First-principles data

According to transition-state theory on rev-vdW-DF2//r2SCAN+rVV10, the reaction H* + H* → H2(g) (recombinative desorption) at neighbouring atoms of two dimers in one row (Ge-H and Ge-H) on otherwise clean Ge(001)-2×1, with one B atom as the first atom's partner in its dimer (2.56 nm² cell) (remark: r2SCAN+rVV10 missed its lab check on barriers) has a log10(k/s⁻¹) at 300 °C of 2.7, a log10(k/s⁻¹) at 400 °C of 4.3 and a log10(k/s⁻¹) at 500 °C of 5.5.
At the RPBE ΔSCF on r2SCAN+rVV10 geometries level, a surface W atom (bonded to 10 W, and to 2 F of the adsorbate; level with the adsorbate-free surface's top heavy atom) beside reacted SF6 (split into FS (on W) and 5 × F (on W)) on clean (110) surface of tungsten (coverage 0.88 per nm²) (remark: its lab check passed, but had no case like this; other products may be lower) shows a W 4f7/2 core-electron binding energy (CEBE) from E$_{F}$ on a scale anchored to one measured line of 31.54 eV and a XPS chemical shift of W 4f7/2 from the substrate component of 0.14 eV.
According to HSE06 hybrid DFT, N at a substitutional site adjacent to O at a substitutional site in carbon in Fd-3m (in its lowest form at each charge) has a change in defect formation energy at -1.5% volumetric strain under hydrostatic deformation, charge state +1, Fermi level at the VBM of 82 meV, a change in defect formation energy at +1.5% volumetric strain under hydrostatic deformation, charge state +1, Fermi level at the VBM of -81 meV, an E$_{f}$(ε) − E$_{f}$(0) for charge state q = +1 with E$_{F}$ at the VBM, biaxial strain ε = -2% in the (001) plane, most favorable orientation of 306 meV, an E$_{f}$(ε) − E$_{f}$(0) for charge state q = +1 with E$_{F}$ at the VBM, biaxial strain ε = +2% in the (001) plane, most favorable orientation of 35 meV, a formation enthalpy change of the defect in charge state +1 with uniaxial loading along [110] to -1% strain, preferred orientation, Fermi energy at the valence-band edge of -17 meV and a formation enthalpy change of the defect in charge state +1 with uniaxial loading along [110] to +1% strain, preferred orientation, Fermi energy at the valence-band edge of -102 meV.
According to ωB97M-V//ωB97X-D3(BJ), the reactant-side complex (gas-phase ligand exchange, Ti(CH$_{3}$)Cl$_{3}$ + AlH$_{3}$ → TiHCl$_{3}$ + AlH$_{2}$(CH$_{3}$)) (singlet) (remark: not checked against measurements) has an enthalpy change from the free reactants at 298 K of -80.9 kJ/mol.
According to HSE06 on r2SCAN+rVV10 geometries, a two-dimensional SnSe monolayer with the SnS-type lattice (at +2% biaxial strain, in a form with no polar shift, on the polar form's lattice) (remark: not checked against measurements) has a ΔE vs. the polar structure of 117.91 meV per 4-atom cell.
At the PBEsol ΔSCF on r2SCAN+rVV10 geometries level, an F atom (bonded to Ta; F-Ta 1.88 Å) of intact adsorbed TaF5 on bare, unpassivated (110) RuAl (coverage 1.00 per nm²) (remark: not checked against measurements; a charge-transfer final state, so the main line may lie higher) shows a chemical shift ΔE$_{b}$ of the F 1s photoelectron line against TaF$_{5}$ vapour (F on Ta, 1.84 Å from its non-hydrogen neighbour) once the substrate's work function before adsorption is added of -4.55 eV.
At the ωB97M-V//r2SCAN+rVV10 level, the etch step *GeF + *O + HF(g) + H2O(g) → *GeF-F + *O-H + H2O(g) (HF splitting its H-F bond over GeF and O, with H2O as the proton's relay) on fluorinated rutile GeO2(110), with 5.6 terminal F and 5.6 bridging F per nm² (1.07 nm² cell) (remark: not checked against measurements; sensitive to the slab's thickness) shows a co-adsorption energy of both molecules before reaction (negative if bound) of -0.86 eV.
At the r2SCAN ΔSCF level, a Ga atom (neighbours O at 1.81, 1.84, 1.86 and 1.88 Å; nearest metal Zn at 2.79 Å; 2.88 Å from the defect) at an O vacancy (charge +2; the missing O was bonded to 2 Ga and 2 Zn; nearest metals Zn at 1.6 Å, Zn at 2.1 Å, Ga at 2.4 Å, Ga at 2.9 Å and Zn at 3.1 Å) in amorphous Ga-Zn oxide (Ga:Zn = 1:2) (remark: not checked against measurements; a learned potential made the glass; includes a lasting rearrangement of the glass; without the cell's charged background, about 0.2 eV higher per unit of positive charge) shows a Ga 2p binding energy relative to the average for gallium in the defect-free film of 0.12 eV.